First-principles data

DFT-r2SCAN run on alpha-quartz SiO₂, substitutional P impurity at the Si site next to a substitutional F impurity at the O site, charge -2 finished: Bader charge on a single O atom at 5.7 Å from the defect centre = -1.60 e
r2SCAN + defect scattering theory run on Rh (space group #225), substitutional Mo finished: residual resistivity increase per at.% of defects, dilute limit = 2.01 μΩ cm per at.%
DFT-r2SCAN run on hexagonal GaN, substitutional Mn impurity at the Ga site, net spin 2 μB at charge +2 and 3 μB at charge +1 (remark: from an extrapolated curve; such barriers missed their lab check, and real ones can be far lower) finished: electron capture barrier Eb (classical, CCD, initial charge state q = +2) = 0.68 eV
r2SCAN-D4//PBE0-D3(BJ) run on gas-phase reaction In(iBu)3 → In(iBu)2 + iBu (remark: not checked against measurements) finished: ΔH_diss(298 K) of the bond = 220.7 kJ/mol